Computed values

compound & space group & system & method & calculated smallest valence-to-conduction band gap at the same k-point [eV] \\
\hline
InAsS$_{3}$ & C2/m & on the lattice of InSbS3 & HSE06+D3(BJ) & 1.750 \\